Simulation summary

Formula; Space group; Case; Method; Remark; Result
monoclinic HfO2; P21/c; O-site S, on the O site with 3 Hf neighbours at a mean 2.08 Å, net spin 0 μB at charge +4 and 1 μB at charge +3, in a metastable form at charge +3; DFT (r2SCAN); "it has rearranged away from the named sites; the same atoms are lower as another defect; one charge is never the lowest (negative U); such barriers missed their lab check, and real ones can be far lower"; "electron capture barrier Eb (classical, CCD, initial charge state q = +4) 1.41 eV; Marcus barrier for electron capture in charge state +4 0.29 eV"
beta-Si3N4; P63/m; N-site Se, on the N site with 3 Si neighbours at a mean 1.74 Å, net spin 0 μB at charge -1 and 1 μB at charge -2, in a metastable form at charge -1; DD-r2SCAN; "it has rearranged away from the named sites; one charge is never the lowest (negative U); from an extrapolated curve; such barriers missed their lab check, and real ones can be far lower"; electron capture barrier Eb (classical, CCD, initial charge state q = -1) 0.17 eV